First-principles data

When an Au-on-Zn substitution in BaZnSn2 [C2/c, monoclinic] (1 of 8 replaced) is calculated with MVS, the density of electronic states g(E) within roughly 0.4 eV on either side of the Fermi level is 0.247 states/eV per atom.
When the (010) surface of Y3Pt2PdIn2Sn [Amm2] (19.9 Å film) is calculated with r2SCAN (remark: doubtful), the density of electronic states g(E) within roughly 0.2 eV on either side of the Fermi level is 0.500 states/eV per atom.
We ran rVV10 on a Cl-on-Se substitution (site 3 of 7) in TiMo3Se7Te [P1, triclinic] (1 of 14 replaced) and found that its density of electronic states g(E) within roughly 0.4 eV on either side of the Fermi level is 0.429 states/eV per atom.
When a Ge-on-Si substitution (next to 3 Co and 1 Ni) in Hf2CoNiSi2 [R3m, rhombohedral] (1 of 8 replaced) is calculated with HSE06, the density of electronic states g(E) within roughly 0.4 eV on either side of the Fermi level is 0.236 states/eV per atom, the DOS spin polarization near E_F is -60.05 %, the cell spin magnetic moment is 3.995 Bohr magnetons and the largest single-site spin moment (m_max) is 1.438 Bohr magnetons.